Computed values

r²SCAN gives Co_Ni at the Σ5 (310)[001] STGB of CsCl-type NiAl (substituting for Ni 2.0 Å from the boundary plane, one solute atom per 0.78 nm²) (remark: not checked against measurements) a segregation energy relative to a substitutional site in bulk NiAl (negative = favorable segregation) of 0.05 eV.
r²SCAN predicts that O_i in a TaN(001)/a-HfO2/TaN(001) stack with 4.8 extra O atoms/nm² (9.7 Å from the electrode's outer plane at interface 1, in the amorphous HfO2, 8.0×10¹³ per cm²) (remark: one site in one model) has an equilibrium defect charge state at the electrode's Fermi level of -2 e, a Bader electron transfer from the defect to the electrode of -0.87, a charge state of the O atom by Bader charge partitioning of -1.32 e and a length of the shortest bond formed by the O atom, with Hf of 2.09 Å.
r2SCAN+rVV10 predicts that the band of the antisymmetric C-H stretch of CH3 bonded to Si (6 modes per cell) at the reacting site after the step N-H* + SiMe3Cl → N-SiMe3* + HCl on (0001) face of beta-Si3N4 carrying 6.0 NH2 sites and 6.0 NH sites per nm² (1.5 nm² cell) (remark: the product may have lower forms) has a mean internuclear distance r of the bonds taking part in the stretch of 1.095 Å and a Cartesian force constant of the bonded pair projected onto the bond axis of 29.9 eV/Å².
HSE06 on r2SCAN geometries gives a Zn atom (bonded to 4 O at 1.96 to 2.01 Å) in a-InGaZnO4 model prepared by cooling at 270 K/ps (defect-free, quenched sample 6) (remark: such values missed their lab check; a learned potential made the glass) a ⁶⁷Zn quadrupolar coupling constant C_Q of 24.8 MHz.